## LiAgLu₂Te₄ (space group No. 10)
PBEsol0 results
remark: doubtful: it includes the strain energy of another functional's geometry
excess enthalpy over a mechanical mixture of P3̄m1 LiLuTe₂ and P3̄m1 AgLuTe₂: 1.555 meV per atom